TiAl5Mo3Ni3 in Cmm2 by DFT (r2SCAN) → mean bond length at the Al site for 14-fold coordination 2.800 angstrom